Simulation summary

diffusion of tin along the Σ3 (111)[1-10] symmetrical tilt grain boundary in body-centered cubic molybdenum by RPBE (remark: the same calculation in r2SCAN missed its lab check) => sum of migration energy along [1-10] and any defect formation energy 1.81 eV, sum of migration energy along [11-2] and any defect formation energy 1.81 eV, minimum activation energy over directions, referenced to bulk diffusion -1.90 eV, activation energy in the easiest direction minus the bulk value, plus the segregation energy -2.94 eV
reconstructed, initially clean β-Si$_3$N$_4$(0001) slab with 3 Br substituted for each of 2.0 N atoms per nm², reaction N(surface) + 3/2 Br2(g) → 3 Br(surface) + 1/2 N2(g), 1.50 nm² cell by HSE06//r2SCAN+rVV10 (remark: not checked against measurements; a rebuilt layer, which a real surface needn't reach; its edge-sharing tetrahedra may be unusually reactive) => ΔE$_r$ averaged over coverage from 0 to this value -7.39 eV
In$_2$O$_3$ with an amorphous structure, O atom (bonded to 3 In; 2.72 Å from the defect) at interstitial H (charge +1; as a hydroxyl; nearest metals In at 2.6 Å, In at 2.7 Å, In at 2.8 Å, In at 2.9 Å and In at 2.9 Å) by r2SCAN meta-GGA (remark: such values missed their lab check; a learned potential made the glass) => ¹⁷O C_Q 5.03 MHz, η$_Q$ 0.52
monoclinic zirconium oxide (P2$_1$/c, no. 14), Mg-N pair ($\mathrm{Mg_{Zr}}$–$\mathrm{N_{O}}$), charge +2, at a 3-fold site of O, C1 symmetry, local vibrational mode: the 2nd highest of 2, an asymmetric O-N-O stretch by HSE06 at r2SCAN's lattice (remark: its lab check passed, but had no case like this) => harmonic wavenumber 1023 cm⁻¹
amorphous SiO2 with 1.4 free OH per nm², reaction Si(SCH3)4* + 4 H* (on O) → Si vacancy holding 4 H + Si(SCH3)4(g) at a top Si atom (originally bonded to 4 O), 1.45 nm² cell by rev-vdW-DF2//r2SCAN+rVV10 (remark: not checked against measurements; a state may be metastable; another Si also takes a fifth neighbour, which the equation doesn't show; one patch of a glass that a learned potential made; the site is in a strained three-membered ring; the surface is metastable, as it has a lower form) => E$_{des}$ of the etch product 1.10 eV
decomposition of RuF₅* to RuF₄* + F* over aluminum-terminated RuAl(100) with preadsorbed hydrogen (14.9 atoms/nm²), 1.07 nm² cell by r2SCAN+rVV10//rev-vdW-DF2 (remark: the same calculation in rev-vdW-DF2 missed its lab check on clean surfaces' barriers; the layer rearranges into a higher form than its reference, and a lower one may exist) => reaction barrier measured from the adsorbed reactant 0.68 eV
zinc-blende indium monophosphide, Se-vacancy pair ($\mathrm{Se_{P}}$–$\mathrm{Vac_{P}}$), charge +1, spin 1/2, about C1 symmetry, nucleus: In with 4 P at 2.55 to 2.57 Å, 8.4 Å from the atom with the most spin by HSE06 hybrid DFT (remark: this charge is never the stable one; the isotropic part lacks core polarization) => isotropic hyperfine coupling constant a$_{iso}$ for ¹¹⁵In 110 MHz, axial hyperfine parameter b for indium-115 (with A∥ = a + 2b) 6.93 MHz
the first intermediate in the aqueous cleavage of the Si-O bond of Si(OH)3-OH by acid hydrolysis with H3O⁺, 6 further explicit waters, etchant at 1 mol/L, associative path; at this point: adduct by ωB97M-V/SMD//B3LYP-D4 => Si-O WBO (bond to leaving group) 0.44, q$_{IAO}$(central Si) 1.89 e, leaving-oxygen IAO charge -0.72 e
hydrolysis of the Si–H bond of SiH(OH)$_2$-H in water, 3 further explicit waters, in pure water, associative path by ωB97M-V/C-PCM//B3LYP-D4 (remark: this method missed its lab check) => relative Gibbs energy of the pre-reactive complex (25 °C, separated reactants as zero) 10.6 kJ mol⁻¹, free energy of the adduct intermediate relative to the isolated reactants at 25 °C 86.1 kJ mol⁻¹, Gibbs free energy ΔG at 25 °C of the second transition state, in which the Si–H bond breaks and hydrogen is transferred, referenced to infinitely separated reactants 106.4 kJ mol⁻¹, Gibbs free energy of the product complex relative to the separated reactants at 25 °C -83.9 kJ mol⁻¹
Y$_2$O$_3$(111) (bixbyite, clean surface), C atom (in C3H9Si; bonded to 3 H and Si; one of 2 alike) of reacted SiMe3Cl (split into C3H9Si (on O and Y) and Cl (on Y)), coverage 0.52 per nm² by r2SCAN+rVV10 (remark: other products may be lower) => d_C-H 1.09 angstrom, d_C-Si 1.86 angstrom, Δz above the uppermost heavy atom of the adsorbate-free surface 2.7 angstrom
reaction Cu(C2H4)* → Cu* + C2H4* on Al/Cu-terminated θ-CuAl2(101) by r2SCAN+rVV10//rev-vdW-DF2 (remark: this method puts whole depositions too far uphill) => surface reaction energy ΔE, each adsorbate in its own cell 0.11 eV
hydroxylated (0001) surface of α-Al$_2$O$_3$ with a bridging OH density of 15.3 nm⁻², Al atom (bonded to 4 Cl) of intact adsorbed Al2Cl6, coverage 0.73 per nm² by HSE06 ΔSCF on r2SCAN+rVV10 geometries (remark: its lab check passed, but had no case like this; partly dissociated, with a bond stretched by over 18%) => Al 2p3/2 CLS relative to the substrate component 1.25 eV
adsorbate-free RuO$_2$(110), etch step SF6(g) → 2 F (each on 1 Ru) + SF4 (near the surface, with no covalent bond to it) (SF6 breaking its S-F bond), 1.18 nm² cell by r2SCAN+rVV10 (remark: not checked against measurements; r2SCAN+rVV10's magnetism here may be an artefact) => activation barrier relative to the adsorbed state 0.30 eV, E$_{TS}$ relative to the separated reactants -0.29 eV, reverse activation energy 1.42 eV, E$_a$,overall (largest rise from any state to a later one) 0.30 eV
O vacancy in the near-interface region of crystalline monoclinic ZrO$_2$(001) on amorphous SiO$_2$, 3.5 Å into the amorphous SiO2 from interface 2, at a site bonded to 2 Si by HISS (remark: one site in one model; a nearby site is lower; a lower state of another sort isn't counted; includes a wider rearrangement of the stack; the same calculation in HSE06 missed its lab check) => U_eff = E(q+1) + E(q−1) − 2E(q) at q = +1 -1.98 eV
Nb2N (P-31m), Zn on N's site, the lowest of the inequivalent sites, rich limits set by the pure elements or spontaneous vacancies, ignoring other compounds by optB86b-vdW on r2SCAN geometries (remark: not checked against measurements) => Zn impurity formation energy in the Nb-rich limit, referenced to bulk Zn 3.34 eV, Zn impurity formation energy in the N-rich limit, referenced to bulk Zn 6.49 eV
gas-phase protonolysis Rh(Me-amd)(CO)$_2$ + CH$_3$SH → Rh(CH$_3$S)(CO)$_2$ + HMe-amd, HMe-amd: N,N'-dimethylacetamidine, Me-amd: N,N'-dimethylacetamidinate by PBE0-D3(BJ)//ωB97X-D3(BJ) (remark: the same calculation in ωB97M-V missed its lab check on transition metals' reaction enthalpies) => ΔH$_r$(T = 298 K) 46.6 kJ mol⁻¹